Computed values

## amorphous Si3N4 surface with 4.3 NH2 nm⁻² and 4.3 NH nm⁻², reaction N-H* + Ru(acac)3 → N-Ru(acac)2* + Hacac (Ru(acac)3 = tris(acetylacetonato)ruthenium), cell footprint 2.33 nm², gas pressure set to 10 Pa
transition-state theory on r2SCAN+rVV10 results
remark: this method missed its lab check on sticking probabilities; its edge-sharing tetrahedra may be unusually reactive; one patch of a glass that a learned potential made; the slab has a lower form
log10 of the net rate per site in s⁻¹ at 150 °C, ignoring competing reactions: -10.1
log10 of the net rate per site in s⁻¹ at 250 °C, ignoring competing reactions: -8.9
log10 of the net rate per site in s⁻¹ at 350 °C, ignoring competing reactions: -8.1
log10 of the net rate per site in s⁻¹ at 450 °C, ignoring competing reactions: -7.4

## gas-phase reaction IrCl(CO)2 + H2 → IrH(CO)2 + HCl
ωB97M(2)//PBE0-D3(BJ) results
remark: not checked against measurements
ΔrH(298 K): 110.6 kJ/mol

## SiHF2(ads) → SiF2(ads) + H(ads) on C54-TiSi2(131) (Si/Ti termination, a < b < c)
rev-vdW-DF2 results
remark: this method missed its lab check
activation energy (E_a) relative to the adsorbed reactant state: 0.59 eV

## amorphous In-Ga-Zn oxide (In:Ga:Zn = 5:1:3), hydroxyl's O at interstitial H (charge +1)
r2SCAN with half a core hole results
remark: such values missed their lab check; a learned potential made the glass; some sites aren't minima in HSE06; some sites include a lasting rearrangement of the glass
O K-edge XAS onset energy averaged over 16 sites (at a cross section of 0.25 Mb, broadened by 1 eV, aligned to the experimental ZnO peak): 533.30 eV
minimum O K-edge absorption onset over 16 sites (cross-section threshold 0.25 Mb, 1 eV broadening, calibrated to the measured ZnO peak): 532.54 eV
O K-edge onset (σ = 0.25 Mb, 1 eV broadening, calibrated to expt. ZnO peak, max. of 16 sites): 534.35 eV
site-to-site variation in the oxygen K-edge onset (1σ, 16 sites): 0.51 eV
photon energy at which the O K-edge cross-section first reaches 0.25 Mb, averaged over the 6 sites bonded to 2 In and 1 Zn (1 eV broadening, calibrated to the measured ZnO peak): 533.17 eV
mean O K-edge NEXAFS onset of the 5 sites having 3 In as bonded neighbours (threshold of 0.25 Mb, spectra broadened by 1 eV and calibrated to the experimental peak of ZnO): 533.03 eV